First-principles data

| Crystal | Space group | Case | Method | Result |
|---|---|---|---|---|
| cubic perovskite BaMoO₃ | - | (110)-plane biaxial strain: +2%, cell clamped out of plane | PBEsol | mean nearest-neighbour (NN) spacing 2.194 Å; shortest bond length from O to its first coordination sphere 2.028 Å; longest O–X distance (X = first-shell neighbor) 2.048 Å |
| S1 Se1 Zr1 | - | free-standing 2D crystal, +2% in-plane biaxial strain | PBEsol | mean nearest-neighbour (NN) spacing 2.602 Å; geometric thickness (center to center of the outermost atoms) 2.955 Å; shortest bond length from Zr to its first coordination sphere 2.555 Å; longest Zr–X distance (X = first-shell neighbor) 2.696 Å |
| Li4TiO4 | Cmcm | +6.75% shear strain between [001] and [010] | PBEsol | mean nearest-neighbour (NN) spacing 1.878 Å; shortest bond length from O to its first coordination sphere 1.820 Å; longest O–X distance (X = first-shell neighbor) 2.144 Å |
| tetragonal ordered Hg₀.₅Zn₀.₅Te | P4̄m2 | uniaxial strain ∥ [001]: -4.5%, transverse dimensions constant | PBE | mean nearest-neighbour (NN) spacing 2.693 Å; shortest bond length from Te to its first coordination sphere 2.653 Å; longest Te–X distance (X = first-shell neighbor) 2.812 Å |